{"formula": "clean GaAs(110) surface", "case": "reaction H2Se(g) → SeH* + H* (dissociative adsorption; SeH goes to the Ga atom and H to the As atom) at two bonded surface atoms (bare Ga and bare As), 1.35 nm² cell", "xc": "r2SCAN+rVV10", "remark": "not checked against measurements", "adsorption energy before reaction, E(adsorbed) − E(separated) [eV]": -0.89, "product energy referenced to the separated reactants [eV]": -1.13}
{"formula": "amorphous Ga-Zn oxide (Ga:Zn = 2:1)", "case": "Ga atom (neighbours O at 1.87, 1.90, 1.92, 1.95 and 2.09 Å; nearest metal Ga at 2.94 Å; 2.3 Å from the defect) at interstitial H (charge +1; as a hydroxyl; nearest metals Ga at 2.3 Å, Zn at 2.5 Å, Zn at 2.5 Å, Ga at 2.9 Å and Ga at 3.1 Å)", "xc": "HSE06 on r2SCAN geometries", "remark": "such values missed their lab check; a learned potential made the glass", "⁷¹Ga quadrupole coupling constant (C_Q) [MHz]": 33.6, "η_Q": 0.43}
{"formula": "interstitial O near the SiO2/Si0.75Ge0.25(110) interface, with the Si0.75Ge0.25 strained to Si", "case": "8.7 Å into the Si0.75Ge0.25 from interface 1, bonded to 2 Si at charge 0", "xc": "TASK", "remark": "one site in one model; shallow levels aren't counted", "charge state stable throughout the band gap of Si0.75Ge0.25 [e]": 0.00}
{"formula": "initially bare diamond(100), with symmetric dimers (2×1), after adsorbing 1.0 HF per nm²", "case": "reaction HF(g) → HF(surface, split or whole), 1.01 nm² cell", "xc": "HSE06//r2SCAN+rVV10", "remark": "r2SCAN+rVV10 missed its lab check on metals; r2SCAN+rVV10's magnetism here may be an artefact", "avg. reaction energy, zero to current coverage [eV]": -3.19}
{"formula": "H-free amorphous silicon oxycarbide with 9 at.% C (Si42C10O64 model)", "case": "one NO molecule, at one cell's bottleneck, in a ring of 8 Si, 1 C and 7 O atoms, centred 2.29 Å from the nearest atom of the undisturbed glass, closest contact O to O 2.50 Å", "xc": "r2SCAN on r2SCAN+rVV10 geometries", "remark": "not checked against measurements; the glass is a bond-switching model; the search can miss sites where the gas takes an electron or reacts; the barrier is only a lower bound for its path", "activation energy of permeability (peak of the lowest-barrier path across the glass, gas-phase reference) [eV]": 0.69, "bottleneck energy of the easiest diffusion path through the glass, relative to the most stable site [eV]": 0.87}
{"formula": "wurtzite ZnO", "sg": "P63mc", "case": "B on O's site", "xc": "HSE06 hybrid DFT", "remark": "an unsure finite-size correction; the host's gap may be too narrow", "trap level E_t − E_v (5+/3+) [eV]": 0.62, "trap depth E_c − E_t (5+/3+) [eV]": 1.92}
{"formula": "amorphous In-Zn oxide (In:Zn = 2:1)", "case": "O atom (bonded to 4 In; 2.88 Å from the defect) at interstitial H (charge +1; as a hydroxyl; nearest metals Zn at 2.4 Å, In at 2.6 Å, In at 2.7 Å, In at 2.7 Å and Zn at 3.0 Å)", "xc": "r2SCAN meta-GGA", "remark": "such values missed their lab check; a learned potential made the glass; includes a lasting rearrangement of the glass", "¹⁷O C_Q [MHz]": 2.45, "η_Q": 0.78}
{"formula": "amorphous indium gallium zinc oxide with an atomic ratio of In:Ga:Zn = 10:1:1", "case": "O atom (bonded to 4 In; 2.76 Å from the defect) at an O vacancy holding two H (charge +2; as one H on metal and a hydroxyl; the missing O was bonded to 2 Ga and 1 Zn; nearest metals Ga at 1.8 Å, Zn at 1.9 Å, Ga at 2.8 Å, Ga at 3.2 Å and In at 3.5 Å)", "xc": "r2SCAN meta-GGA", "remark": "such values missed their lab check; a learned potential made the glass", "¹⁷O C_Q [MHz]": 3.26, "η_Q": 0.30}
{"formula": "one adsorbed aluminum atom at a step with a triangular microfacet (B type) on the (111) surface of silver", "xc": "r2SCAN+rVV10", "remark": "the adatom is metastable, as it's lower once it enters or rearranges the surface", "d_NN(Ag) at the step foot [angstrom]": 2.58, "Bader charge at the foot of the step [e]": 0.90, "absolute Hirshfeld spin magnetic moment at the base of the step [μ_B]": 0.00}
{"formula": "Zn2SnO4 (P4122) with Zr on 3.12% of the Zn sites (7.7×10²⁰ cm⁻³)", "case": "periodic array of neutral dopants, site beside 6 O, at the undoped r2SCAN lattice, site symmetry 2, no spin-orbit coupling", "xc": "TASK on r2SCAN geometries", "remark": "not checked against measurements; another form is close in energy, and other methods may prefer it", "band velocity at E_F normalised to the undoped value after correction for band folding by the dopant array": 0.98, "Fermi-surface spectral weight of the unfolded band [%]": 97, "fraction of the band's weight on zirconium at the Fermi surface [%]": 0.8, "site-projected band weight at the Fermi surface (replaced atom, before doping) [%]": 0.5}
{"formula": "the transition state of the gas-phase ligand exchange W(CH3)3F3 + Al(CH3)3 → W(CH3)4F2 + Al(CH3)2F", "case": "singlet path, step 1 of 2", "xc": "ωB97X-D3(BJ)", "distance between the Al and F atoms that become bonded in the reaction [angstrom]": 1.88, "Al–F Mayer BO (bond made in the reaction)": 0.44}
{"formula": "bare anatase TiO2 (001) slab", "case": "etch step *TiF2 + HF(g) → *TiF2-F + H (on 1 F) (HF splitting its H-F bond; once the site has reacted with 2 HF), 1.28 nm² cell", "xc": "r2SCAN+rVV10", "remark": "the saddle may be that of another motion; the surface is metastable, as it has a lower form", "interatomic Ti-F distance in the activated complex (bond made by the reaction) [angstrom]": 3.84, "F-H separation at the saddle point (bond broken in the reaction) [angstrom]": 1.00, "lower bound on the imaginary frequency of the first-order saddle point [1/cm]": 176}
{"formula": "a free-standing (001) film of 6 cation layers cut from α-PbO2-type (Pbcn) GeO2", "case": "indexed on a 4.3 × 5.3 × 4.8 Å cell, 2×1 cell, with 5 H2O taken up on each face per 46 Å² cell", "xc": "one-shot HSE06 on r2SCAN+rVV10 orbitals and geometries", "remark": "not checked against measurements", "energy relative to bulk rutile (P42/mnm) and isolated H2O at 0 K [meV per cation]": -4.6, "relative energy of the corresponding bulk phase (bulk rutile, P42/mnm, taken as zero) [meV per cation]": 115}
{"formula": "gas-phase dissociative electron attachment e⁻ + SbH(tBu)2 → Sb(tBu)2 + H⁻", "xc": "ωB97M-V//ωB97X-D3(BJ)", "remark": "not checked against measurements", "E_th (thermochemical, 0 K) [eV]": 2.07}
{"formula": "B/ZrN(100) (single adatom, bare surface)", "xc": "r2SCAN+rVV10", "remark": "the program warned about an electronic state", "shortest distance to an N atom at the most stable adsorption site [angstrom]": 1.43, "vertical distance above the outermost atom of the clean surface, at the minimum-energy site [angstrom]": 1.17, "Bader charge at the most stable site [e]": -0.07, "adatom local spin magnetic moment, magnitude, by Hirshfeld analysis at the energetically most favorable site [μ_B]": 0.00}
{"formula": "aminated monoclinic HfO2(001), with 3.8 bridging NH2 and 3.8 bridging OH per nm², after adding 3.8 HF per nm²", "case": "one impact of a neutral 50 eV Ar atom, incident along the normal, on a line that passes 0.12 Å from F 0.3 Å above the top and 1.94 Å from Hf 0.8 Å below the top, slab at 0 K", "xc": "r2SCAN molecular dynamics", "remark": "one trajectory, not a mean", "largest depth attained by Ar along the inward normal from the uppermost host atom (negative above it) [angstrom]": -0.12, "projectile–F distance of closest approach [angstrom]": 1.32, "projectile–H distance of closest approach [angstrom]": 2.18, "projectile–Hf distance of closest approach [angstrom]": 2.13, "projectile–N distance of closest approach [angstrom]": 3.07, "projectile–O distance of closest approach [angstrom]": 2.38}
{"formula": "wurtzite GaN", "case": "Fe–Be defect pair (Fe_Ga–Be_i), charge +1, spin 2, about Cs symmetry, nucleus: Ga with 4 N at 1.92 to 1.96 Å, 3.15 Å from the atom with the most spin, mean of 2 alike", "xc": "PBEsol on HSE06 geometries", "⁶⁹Ga nuclear quadrupole coupling eQV_zz/h [MHz]": 6.28, "local spin population from Voronoi analysis [electrons]": 0.013}
{"formula": "Ta substituting for Sc at the Σ5 (310)[001] symmetric tilt grain boundary in L12 Al3Sc", "case": "0.95 solute atoms per nm²", "xc": "r2SCAN meta-GGA", "smallest distance between an tantalum atom and any aluminum atom [angstrom]": 2.77, "smallest distance between an tantalum atom and any scandium atom [angstrom]": 3.42, "segregation-induced normal expansion of the grain boundary, relative to the undecorated boundary [angstrom]": -0.02}
{"formula": "corundum (Al2O3)", "case": "Ca–vacancy defect pair (Ca_Al–V_Al), charge -3, spin 1/2, about C1 symmetry", "xc": "PBEsol on HSE06 geometries", "net unpaired spin on all aluminum atoms combined [electrons]": 0.01, "net unpaired spin on all calcium atoms combined [electrons]": 0.01, "net unpaired spin on all oxygen atoms combined [electrons]": 0.98}
{"formula": "Ta(110) with its terrace covered by 0.8 F per nm²", "case": "etch step *TaOF + *F → TaOF2(g) (the Ta is an adatom, and takes F from the terrace), 1.23 nm² cell", "xc": "r2SCAN+rVV10", "remark": "not checked against measurements; its electronic state is in doubt; the product is barely a minimum", "energy of reaction to the adsorbed products, desorption energy not included [eV]": 0.66}
{"formula": "second transition state in the aqueous cleavage of the Ge-H bond of GeH(SiH3)2-H (a cluster model of SiGe) by OH⁻ with N(CH3)4⁺", "case": "3 further explicit waters, etchant at 1 mol/L, its parts already together, direct path with no adduct; at this point: H transfer", "xc": "B3LYP-D4/C-PCM", "Ge–H distance to the leaving group [angstrom]": 3.400, "absolute value of the imaginary frequency [1/cm]": 1096}
{"formula": "vacancy-compensated Sr-doped Pca2₁ Hf0.75Zr0.25O2, Sr on 3.12% of cation sites and vacancies on 1.56% of O sites", "case": "stress-free, one quasi-random Hf23Zr8SrO63 cell, uniform polarization reversal through the tetragonal structure", "xc": "HSE06 on r2SCAN+rVV10 geometries", "theoretical bandgap energy (at the transition state) [eV]": 5.3}
{"formula": "a free-standing (001) film of 6 cation layers cut from polar orthorhombic (Pca21) Hf0.5Zr0.5O2", "case": "polar axis c, Hf and Zr in alternate planes, 1×2 cell, with 2 × (OH⁻ added on the positive face and H⁺ added on the negative face), doped with 1 Mg for Hf and 1 O vacancy per 53 Å² cell, dopants in the outermost cation layer at the polarization's negative face", "xc": "PBEsol on r2SCAN+rVV10 geometries", "remark": "the same calculation in r2SCAN+rVV10 missed its lab check; includes a lasting rearrangement of the host; the doped film is only metastable with the dopants in the middle; includes a rearrangement of a face with the dopants in the middle", "segregation energy from the film center, negative if favorable [eV per Mg]": -1.076}
{"formula": "w-AlN", "case": "Al-site Ru, charge -2, 3 unpaired electrons, no free-carrier scattering, 1e20 defects/cm³, 300 K, relaxation-time approximation", "xc": "HSE06 (partly with r2SCAN force constants) + T-matrix and Boltzmann transport", "remark": "the same calculation in r2SCAN missed its lab check on dopants that give free carriers; the defect's scattering is probably a little low; leaves out scattering by the defect's spin or reorientation", "cut-off frequency below which phonon modes account for 50% of the lattice heat conduction [THz]": 4.9, "phonon mean free path at 50% cumulative thermal conductivity [nm]": 81}